Computed values

Ca₅Pd₃Sb₂ [P2₁/m], no spin by r²SCAN+rVV10 => computed electronic band gap 0.00 eV
CaTi₂O₂(AsO₄)₂ [Fdd2] by DFT-r2SCAN => net magnetic moment μ 0.00 Bohr magnetons per atom
Na₅In₂Te₆ [Cmc2₁] by DFT-HSE06 => computed minimum vertical gap between the valence and conduction bands 1.71 eV
Li₂ReO₃ [C2/c] by DFT-r2SCAN => site magnetic moment (max.) 0.70 Bohr magnetons, saturation magnetization 0.00 T, energy of the lowest non-ferromagnetic order relative to the ferromagnetic state -92 meV per magnetic atom
Si₂O₃F₂ [Fdd2] by DFT-PBE => net magnetic moment μ 0.00 Bohr magnetons per atom
MnAl₂BO₆ [P2₁] by r²SCAN+U => bulk modulus K 196 GPa
CsCdP [P2₁3] by r²SCAN+rVV10 => atomic volume 30.8 A^3/atom
RbU2O6 [Ima2] by DFT-r2SCAN => E_form -3.21 eV/atom
HgF2 [Fm-3m] by G0W0 with spin-orbit coupling => computed electronic band gap 3.28 eV
HSi₂O₃Cl [R3] by r²SCAN+rVV10 => crystal density 1.99 g/cm³, signed distance to the hull of all other phases (positive above) 34 meV atom⁻¹, cohesive energy 5.30 eV/atom
NaNiRuB₂ [F222] by DFT-PBE => crystal density 5.07 g/cm³, signed distance to the hull of all other phases (positive above) 248 meV atom⁻¹, cohesive energy 5.02 eV/atom, DOS(EF) 0.32 per eV per atom
TlNbO₄ [P2/c] by r²SCAN+rVV10 => bulk modulus K 153 GPa